Calculated properties

cubic double perovskite BiYBa2O6 (gap: HSE06, wavelength: 589, thickness: 500) was studied in r2SCAN with spin-orbit coupling, by independent particles and with the shift to HSE06's gap, at long wavelengths, where its long-wavelength refractive index (IPA + SOC) equals 2.01 and its zero-frequency IPA birefringence including spin–orbit interaction equals 0.000.
Within r2SCAN+rVV10, for its lowest face, InGeSe [R-3m] is found to have an E_surf of 0.13 J/m² and an ionization potential of the surface of 5.73 eV.